First-principles data

r2SCAN+rVV10 with HSE06 band edges predicts that Cd_Zn in Cd3ZnTe4 [I-42m] (in the growth that favours it most) has a defect formation energy with EF halfway between the VBM and CBM of 0.03 eV.